Computed values

| Compound | System | Theory | Remark | Bond length Ru-H [Å] | Shortest bond length Ru-Ru [Å] | Longest bond length Ru-Ru [Å] | Bond length Ru-C (to the adsorbate) [Å] |
|---|---|---|---|---|---|---|---|
| Ru(0001) with 1 ML of H in fcc sites | surface Ru atom (bonded to 2 H and 9 Ru, and to C of the adsorbate; 0.2 Å above the adsorbate-free surface's top heavy atom) beside reacted CF2 (turned into CHF2 (with H from the slab, on Ru)), coverage 0.99 per nm² | r2SCAN+rVV10 | other products may be lower | 1.82 | 2.63 | 2.80 | 2.13 |